Calculated properties

Vanadium (V, which isn't a vacancy) on Si's site next to interstitial H in 4H-SiC in P63mc (4H polytype, charge -1, spin 1/2, on the hexagonal site of Si, about Cs symmetry, nucleus: V with 1 H at 1.66 Å and 4 C at 1.97 to 2.07 Å, part of the defect and with the most spin) was studied in PBEsol on HSE06 geometries (remark: transition-metal guests' couplings missed their lab check; a mean over unlike nuclei or directions; the orbital term is left out, and may be large), where its isotropic ⁵¹V hyperfine coupling a equals -63.9 MHz and its axial ⁵¹V hyperfine coupling b (A∥ = a + 2b) equals -75.0 MHz.

An O atom (bonded to 3 Ga at 1.85 to 1.94 Å) (the higher in coupling of 2 such) in a-InGaO (In:Ga = 1:5) (sample 5, generated by quenching, no defect introduced) was studied in LAK on r2SCAN geometries (remark: such values missed their lab check; a learned potential made the glass), where its quadrupole coupling C_Q of ¹⁷O equals 6.10 MHz.

A palladium-for-antimony substitution in orthorhombic Sb2Se3 (substitutional on Wyckoff letter c (multiplicity 4), selenium coordination number 5, mean neighbour distance 2.84 Å) was studied in DD-RSH-CAM, where its distance from the Pd atom to its nearest neighbour, Se (charge -3) equals 2.42 Å and its displacement of the Pd atom from the lattice site (charge -3) equals 1.41 Å.

a freestanding (111)-oriented HfO2 thin film 6 cation layers thick, cut from the ferroelectric orthorhombic Pca2_1 phase (c polar, 90 Å² 1×2 cell, 2 × (OH⁻ on the P+ surface, H⁺ on the P− surface), 2 Y replacing Hf in the outermost cation layer at P−, 1 oxygen vacancy per cell) was studied in LDA on r2SCAN+rVV10 geometries (remark: not checked against measurements; sensitive to the arrangement of H), where its change on doping in the vacuum-level step (polarization's positive face minus polarization's negative face) equals 0.45 eV.

A palladium-for-gallium substitution in β-Ga2O3 in C2/m (Ga sublattice position coordinated by 6 O atoms, mean separation 2.00 Å, total spin magnetization 1 μB (charge state 0), 2 μB (charge state -1)) was studied in DD-r2SCAN + one-dimensional multiphonon theory with HSE06 coupling (remark: the host also self-traps holes; from an extrapolated curve; other routes probably dominate; such values missed their lab check badly, and real capture can be far faster), where its direct multiphonon capture cross-section at 300 K (hole capture at charge -1) equals 7.7e-24 cm².

EtOH adsorbate on bare GaSb(110) (molecular adsorption, coverage 0.63 nm⁻²) was studied in r2SCAN+rVV10, where its deformation energy of the surface equals 0.11 eV, its deformation energy of the adsorbate equals 0.03 eV, its interaction energy of the deformed adsorbate and surface equals -1.12 eV and its nonlocal dispersion term of the adsorption energy equals -0.21 eV.

a parallel bilayer of CdI2-type ZnBr2 on HfSe2 in AbC CaB stacking (sites lettered from the bottom, anions in capitals, strained to a common lattice) was studied in optB86b-vdW (remark: not checked against measurements; sensitive to the choice of valence shells), where its energy relative to AbC AbC stacking equals 68.11 meV per unit cell and its interlayer spacing between the facing atomic planes equals 3.732 Å.

Within HISS, a cobalt-for-lanthanum substitution in A-La2O3 (total magnetization (μB): 6 for q = +2, 5 for q = +1) (remark: the same atoms are lower as another defect; the spin is unsure; the host itself traps this carrier about as well; this method missed its lab check) is found to have a transition level above valence band (+2/+1) of 1.18 eV and a transition level below conduction band (+2/+1) of 4.72 eV.

Within HISS, a lanthanum-for-hafnium substitution in ordered Hf0.5Zr0.5O2 in Pc (total magnetization (μB): 3 for q = +2, 2 for q = +1) (remark: the same atoms are lower as another defect; the spin is unsure; the host also self-traps holes; such barriers missed their lab check, and real ones can be far lower) is found to have a classical capture barrier from the configuration-coordinate curves (hole capture at charge +1) of 0.03 eV and a Marcus capture barrier (hole capture at charge +1) of 0.03 eV.

Within BEEF-vdW on rescaled rev-vdW-DF2 geometries, Br_Al in NiAl(100) (Al termination, depth 2.9 Å) (remark: the same calculation in rev-vdW-DF2 missed its lab check on pure metals; run without spin, though it may be magnetic) is found to have a segregation energy (from the like site 5.7 Å deep, negative if this site is favored) of -0.34 eV.

The etch step *InCl2 + Cl2(g) → *InCl2-Cl + Cl (on 1 P), where Cl is shared with In (Cl2 splitting its Cl-Cl bond; once the site has reacted with 2 Cl2) on clean InP(110) surface (1.47 nm² surface cell) was studied in HSE06-D3(BJ)//r2SCAN+rVV10 (remark: not checked against measurements; the reference surface relaxed to a lower form), where its reaction energy (from the separated reactants to the product) equals -2.71 eV.

An O atom (in C4H11O2Si; bonded to C and Si; accepting an H bond from O; one of 2 alike) of the adsorbed product of the step O-Si(OEt)3* → O-SiH(OEt)2* + MeCH=O (earlier: Si(OEt)4 binds at O-H and loses OEt as EtOH) on (101)-oriented α-cristobalite SiO2 with a single-silanol surface concentration of 4.9 × 10¹⁴ cm⁻² (adsorbed at an areal density of 0.61/nm²) was studied in r2SCAN on r2SCAN+rVV10 geometries (remark: the product may have lower forms), where its Bader charge of O (ground state) equals -1.39 e, its Bader charge of O (with the core hole, counting its charge) equals -0.79 e, its adsorbate's gain of Bader electrons with the core hole (which overstates the charge transfer) equals 0.11 and its range of the initial-state O 1s shifts over the like atoms (highest less lowest) equals 0.07 eV.

SiH3N(CH3)2* → SiH2N(CH3)2* + H* on the Si-terminated Mo3Si(110) surface with 3.7 N(CH3)2/nm² preadsorbed (surface cell area 1.35 nm²) was studied in r2SCAN+rVV10//rev-vdW-DF2 (remark: the same calculation in rev-vdW-DF2 missed its lab check on clean surfaces' barriers; the layer rearranges into a higher form than its reference, and a lower one may exist; the search may have missed a lower arrangement of the layer), where its activation barrier from the adsorbed reactant equals 0.23 eV and its energy of the transition state less that on the clean surface, both relative to the gas equals 0.99 eV.

An ordered monolayer of the carboxylic acid C12H25NO2 (R-COOH → RCOO* + H*, R = 11-aminoundecyl, H* on a surface anion) on bare rutile TiO2(110) (3.49 molecules per nm², 2 per cell) was studied in BEEF-vdW on rev-vdW-DF2 geometries (remark: this kind of calculation missed its lab check; sensitive to the slab's thickness; such changes were mostly too negative; protons moved, so the layer isn't quite the equation's product), where its change in work function on coating (the step in the vacuum level, with no band bending) equals -2.39 eV.

A surface O atom (bonded to H and Hf, and to Si of the adsorbate; accepting an H bond from O; level with the adsorbate-free surface's top heavy atom) beside intact adsorbed SiH3(NEt2) on monoclinic HfO2(-111) hydroxylated to 2.3 bridged and 2.3 terminal OH groups/nm² (adsorbed at an areal density of 0.76/nm²) was studied in PBEsol ΔSCF on r2SCAN+rVV10 geometries (remark: its lab check passed, but had no case like this), where its core-level O 1s binding energy (from the vacuum level of the adsorbate-free surface, calibrated to one measured line) equals 537.66 eV and its core-level O 1s binding-energy shift (relative to the substrate's own line) equals 2.32 eV.

Within r2SCAN+rVV10, AlMe2(OiPr) adsorbed on fluorinated rutile SnO2(110), with 4.7 terminal F and 4.7 bridging F per nm² (coverage 0.78 per nm², intact) (remark: the gap nearly closes, so it's sensitive to the cell and method; at best metastable, as a reacted form is lower in r2SCAN+rVV10) is found to have a shortest bond from adsorbate O to surface Sn of 2.22 Å, a shortest bond from adsorbate Al to surface F of 1.83 Å, a largest change in Al-O bond length on adsorption of 0.146 Å, a largest change in C-O bond length on adsorption of 0.084 Å and a largest change in Al-C bond length on adsorption of 0.027 Å.

Within PBEsol ΔSCF on r2SCAN+rVV10 geometries, a Si atom (in C6H14NSi; bonded to 2 H and N, and to N of the surface) of reacted SiH3(NiPr2) (split into C6H14NSi (on N and Si), H (on Si) and 2 × H (on N)) on bare (0001) face of beta-Si3N4 (adsorbed at an areal density of 0.67/nm²) (remark: not checked against measurements; the surface is metastable, as it has a lower form; other products may be lower) is found to have a core-level Si 2p3/2 binding-energy shift (relative to Si bonded to 3 H and N in gaseous SiH3(NiPr2)) of 0.05 eV.

Within rev-vdW-DF2, a parallel bilayer of Bi2SeTe2 in AbCaB CaBcA stacking (registry given bottom first, anions in caps) (remark: not checked against measurements) is found to have a valence band maximum relative to the vacuum above of -5.307 eV and a conduction band minimum relative to the vacuum above of -4.780 eV.

Within HSE06 on r2SCAN geometries, α-phase Ga2O3 (space group R-3c) with 6.25% of the Ga atoms replaced by Sn (2.6×10²¹ cm⁻³) (regularly spaced neutral dopants, constrained to the pristine r2SCAN cell, no SO coupling) (remark: this method missed its lab check) is found to have an optical effective mass (undoped host with as many electrons in rigid bands) of 0.513 m_e and a unscreened plasma energy (undoped host with as many electrons in rigid bands) of 2.64 eV.

Within DD-PBE0 on HSE06 geometries, Cu on Hf's site in HfSiO4 in I41/amd (charge +1, spin 2, about C1 symmetry, nucleus: O with 1 Si at 1.63 Å, 1 Cu at 1.97 Å and 1 Hf at 2.28 Å, 1.97 Å from the atom with the most spin) (remark: a lower, rearranged state exists) is found to have an isotropic ¹⁷O hyperfine coupling a of -17.7 MHz, an axial ¹⁷O hyperfine coupling b (A∥ = a + 2b) of -5.15 MHz and a net spin on the atom (in its Voronoi cell) of 0.124 electrons.

An O atom (bonded to 2 In and 1 Zn; to 3 In and 1 Zn without the defect; 3.63 Å from the defect) at an O vacancy with one H 2.2 Å away (charge -1; as H on metal; the missing O was bonded to 2 In and 1 Zn; the metals nearest to the vacant site are In at 1.6 Å, In at 1.8 Å, Zn at 2.3 Å, In at 3.2 Å and In at 3.3 Å) in a-InZnO (In:Zn = 1:1) was studied in HSE06 on r2SCAN geometries (remark: such values missed their lab check; a learned potential made the glass; the structure isn't a minimum in HSE06; it may ionize in a larger cell; metals trap two of the electrons, and in HSE06 such forms are almost never as stable as charge +1; the sign means little, as η is near 1), where its quadrupole coupling C_Q of ¹⁷O equals -3.64 MHz.

ZrO2:(Si,Ti) in the polar Pca2₁ phase, on 3.12% and 3.12% of cation sites respectively (zero pressure, one Zr30SiTiO64 SQS) was studied in PBEsol (remark: not checked against measurements; the polar phase is strongly distorted), where its mean optical permittivity equals 5.49.

Within G0W0@ωB97X-D3(BJ)//ωB97X-D3(BJ), gaseous Ta(NtBu)F (name: (tert-butylimido)fluorotantalum) (remark: not checked against measurements; spin-contaminated) is found to have a binding energy of occupied level 1 (counted from the highest, with levels of like energy grouped) of 7.3 eV, a binding energy of occupied level 2 (counted from the highest, with levels of like energy grouped) of 9.9 eV, a binding energy of occupied level 3 (counted from the highest, with levels of like energy grouped) of 12.3 eV, a binding energy of occupied level 4 (counted from the highest, with levels of like energy grouped) of 12.6 eV, a binding energy of occupied level 5 (counted from the highest, with levels of like energy grouped) of 13.2 eV and a binding energy of occupied level 6 (counted from the highest, with levels of like energy grouped) of 14.0 eV.

AlH(CH3)2(a) → Al(CH3)2(a) + H(a) on Al-terminated Al3Ti(110) predosed to a coverage of 15.0 F atoms/nm² (surface cell area 1.4 nm²) was studied in harmonic transition-state theory on optB88-vdW//rev-vdW-DF2 (remark: the same calculation in rev-vdW-DF2 missed its lab check on clean surfaces' barriers; the layer has a lower arrangement that the search missed; the saddle has no imaginary mode on a rigid slab; the surface itself rearranges; may include a further rebuilding of the surface; any barrier to entering the layer is left out), where its log10 of the reaction probability per collision from the gas (300 °C, if the layer doesn't block it) equals 0.0.

the gas-phase dissociative ionization e⁻ + MgCp(SMe) → MgCp + SMe⁺ (rearranged) + 2 e⁻ was studied in PBE0-D3(BJ)//ωB97X-D3(BJ) (remark: not checked against measurements), where its thermochemical threshold energy at 0 K equals 11.14 eV.

Within r2SCAN+rVV10//rev-vdW-DF2, an adlayer of atomic P on Al/Cu-terminated η2-CuAl(001) (axes b < c < a) (1.23 nm² cell) (remark: not checked against measurements; the surface itself rearranges; may be far too high, as forms that rebuild the surface were set aside) is found to have a mean formation energy per adsorbate (10.6 per nm², against PH3(g) and H2(g)) of -0.56 eV and a mean formation energy per adsorbate (13.0 per nm², against PH3(g) and H2(g)) of -0.43 eV.

C replacing O near the interface of an amorphous Al2O3 layer on amorphous In3GaZn2O8 (depth in a-In3GaZn2O8 = 2.3 Å, relative to interface 1) was studied in r²SCAN (remark: one site in one model; one charge is only metastable; the glass itself may hold the carrier; a nearby site is lower; a lower state of another sort isn't counted; includes a wider rearrangement of the stack; an unsure charge correction; the same calculation in HSE06 missed its lab check), where its transition level above valence band of amorphous In3GaZn2O8 (+6/+4) equals 1.64 eV.

Within PBE0-D3(BJ)//ωB97X-D3(BJ), WO2Cl2 + SiHCl3 → WO2(SiCl3)Cl + HCl (silylation, gas phase) (remark: not checked against measurements) is found to have an activation enthalpy at 298 K (from separated reactants, singlet path) of 162.7 kJ/mol.

Ru(CO)5* → Ru(CO)4* + CO* on Ru(0001) with 7.5 CO/nm² preadsorbed (surface cell area 1.59 nm²) was studied in RPBE//rev-vdW-DF2 (remark: the saddle has no imaginary mode on a rigid slab), where its energy of the transition state relative to the gas-phase reactant equals 0.16 eV and its energy of the transition state less that on the clean surface, both relative to the gas equals 2.39 eV.

Within rev-vdW-DF2 + harmonic transition-state theory, B out-diffusion at the Mo/Si-terminated (110) face of tetragonal MoSi2 (1.9 × 10¹⁴ B atoms/cm², migration from the most favorable site 2.15–4.3 Å deep to the most favorable one no deeper than 2.15 Å) (remark: not checked against measurements; a lower minimum on the inner side makes the barrier from there higher; the saddle leads to a state with a displaced host atom) is found to have a log10 of the rate constant in s⁻¹ (200 °C) of 1.7, a log10 of the rate constant in s⁻¹ (300 °C) of 3.7 and a log10 of the rate constant in s⁻¹ (400 °C) of 5.1.

an extra Mo atom in amorphous La2Si2O7 (charge +5, Fermi level at mid-gap, mean over cells' lowest sites) was studied in HSE06 on r2SCAN geometries (remark: not checked against measurements; a learned potential made the glass), where its solution energy (against a free Mo atom) equals -5.22 eV.

An O atom (of a hydroxyl; neighbours Ga at 1.90 Å (which has 4 O), Zn at 2.00 Å (5 O); H at 1.000 Å; 1.0 Å from the defect) at interstitial H (charge +1; as a hydroxyl; nearest metals Ga at 2.2 Å, Ga at 2.4 Å, Zn at 2.5 Å, In at 3.0 Å and In at 3.0 Å) in amorphous In-Ga-Zn oxide (In:Ga:Zn = 3:2:1) was studied in HSE06 on r2SCAN geometries (remark: such values missed their lab check; a learned potential made the glass), where its quadrupole coupling C_Q of ¹⁷O equals 6.04 MHz and its field-gradient asymmetry η equals 0.46.